compound; space group; system; functional; remark; thermopower at 900 K for a doping level of 1e+18 cm⁻³ [μV K⁻¹]; thermopower at 900 K for a doping level of 1e+19 cm⁻³ [μV K⁻¹]; thermopower at 900 K for a doping level of 1e+20 cm⁻³ [μV K⁻¹]; thermopower at 900 K for a doping level of 1e+21 cm⁻³ [μV K⁻¹]
Ba2GaSnAs; #11; holes in the valence band; r2SCAN with spin–orbit coupling; The undoped crystal's own electrons and holes change the coefficient by 10 μV/K or more up to 10¹⁹ per cm³ at 300 K, up to 10²⁰ at 600 K and up to 10²⁰ at 900 K, and the second set's often at heavier doping and lower temperature too. Those values hang on the gap, and on giving electrons and holes the same relaxation time. r2SCAN usually makes a gap too narrow. HSE06 gives these bands a gap of 0.22 eV; 18; 25; 74; 38